{"formula": "HfZr2TiN4", "sg": "Pmm2, No. 25", "case": "neutral N vacancy (V_N) (site 2 of 4), relative to the pure elements, supercell of 32 atoms", "xc": "r2SCAN meta-GGA", "energy of formation [eV]": 3.68}
{"formula": "ReRuB4", "sg": "P-6m2", "case": "neutral B vacancy (site 1 of 2), 24-atom cell, from the pure elements", "xc": "DFT (PBEsol)", "energy of formation [eV]": 2.46}
{"formula": "AgAl3", "sg": "C2/m, No. 12", "case": "neutral Al vacancy (V_Al) (next to 3 Ag and 9 Al), 36-site supercell, μ_Ag at the Ag-rich limit", "xc": "MACE-MPA-0 (machine-learned potential)", "energy of formation [eV]": 0.38}
{"formula": "Sc6InN7", "sg": "Immm, No. 71", "case": "neutral Sc vacancy (V_Sc) (site 3 of 3), relative to the pure elements, supercell of 28 atoms", "xc": "revPBE", "remark": "doubtful: it includes the strain energy of another functional's geometry", "energy of formation [eV]": 8.99}